Within RPBE on rescaled r²SCAN geometries, an unsupported nanowire of diameter 0.81 nm with its axis along [010], made of titanium disilicide (TiSi2) (Fddd) (bulk lattice parameters ordered a < b < c, periodic unit Ti10Si20 with 30 atoms, at 300 K, I ∥ wire axis) (remark: not checked against measurements; partly reconstructed from the ideal cut; functionals differ widely on its moments; very sensitive to the Fermi level) is found to have a ballistic conductance at E − E_F = -0.2 eV of 2.13 G₀, a ballistic conductance at E − E_F = -0.1 eV of 2.22 G₀, a ballistic conductance at E − E_F = +0.1 eV of 2.51 G₀ and a ballistic conductance at E − E_F = +0.2 eV of 2.58 G₀. An unsupported nanowire of diameter 0.43 nm with its axis along [100], made of iridium (Ir) (Fm-3m) (4 atoms per unit cell, T = 300 K, transport along the wire axis) was studied in RPBE on rescaled r²SCAN geometries (remark: not checked against measurements), where its Sharvin conductance equals 2.78 G₀, its G_ballistic/A equals 1.42 ×10¹⁵ S/m², its bulk-normalized ballistic conductance per area equals 0.709, its σ/σ_bulk (same constant τ) equals 0.328 and its percentage of ballistic conductance carried by majority-spin electrons equals 36 %.